DFT results

Task: estimate the RPA@PBEsol result for Al$_4$Ni in No. 166 (remark: doubtful: it includes the strain energy of another functional's geometry).
Answer: heat of formation -0.16 eV/atom

Task: estimate the PET-MAD-S 1.6 (machine-learned potential) result for Ga$_3$Al$_2$P$_2$Bi$_3$ in No. 160 (remark: metallic, and in good metals electrons carry most of the heat; the lattice part leaves out scattering by electrons, so may be too high).
Answer: lowest q = 0 optical phonon frequency ν$_{opt}$ (minus sign if imaginary) 29.28 cm-1, direction-averaged lattice contribution to the thermal conductivity at 300 K 7.750 W m-1 K-1, κ$_L$ perpendicular to c at 300 K 9.108 W m-1 K-1 and isotopically pure lattice thermal conductivity κ$_{pure}$ at 300 K, averaged over x, y and z 7.781 W m-1 K-1